DFT results

Task: estimate the SevenNet-l3i5 (machine-learned potential) result for trigonal Pb2Sb3AsO12 (space group P312).
Answer: volume 14.8 Å³/atom

Q: What does GGA-PBEsol give for orthorhombic SbVTe4 (space group Pmn21)?
A: The volume is 26.6 Å³/atom.

Task: estimate the PBE+D3(BJ) result for InOBr (space group Pmmn).
Answer: volume 21.6 Å³/atom

Q: What does MACE-MPA-0 (machine-learned potential) give for Sr3ZrTi2O9 (space group Cmmm)?
A: The volume is 13.1 Å³/atom.

Task: estimate the PBE+D3(BJ) result for monoclinic Sb4Se3Te3 (space group Cm).
Answer: volume 28.8 Å³/atom

Q: What does LDA give for tetragonal AlGa2As3 (space group I-4m2)?
A: The volume is 22.3 Å³/atom.

Task: estimate the PBE+D3(BJ) result for monoclinic SnHf2S6 (space group C2/m).
Answer: volume 22.1 Å³/atom

Task: estimate the GGA-PBEsol result for monoclinic Ga6ZnAgHf4 (space group C2/m).
Answer: volume 16.6 Å³/atom